Crystal	Case	Theory	Remark	Activation barrier (from the adsorbed state) [eV]	Transition-state energy (relative to the separated reactants) [eV]	Reaction energy (from the separated reactants to the adsorbed products) [eV]	Reaction energy (from the separated reactants to the separated products) [eV]	Desorption energy of the gaseous product [eV]
β-Si3N4(0001) with 6.0 OH and 6.0 NH per nm², carrying the product of Mo(cht)(CO)3 → Mo(cht)(CO)2* + CO	reaction Mo(cht)(CO)2* + H2 → Mo(cht)(CO)2(H2) (which leaves the surface), 1.50 nm² cell	r2SCAN+rVV10	not checked against measurements; the precursor's own reaction is doubtful; the slab has a lower form	0.64	0.57	0.05	0.78	0.73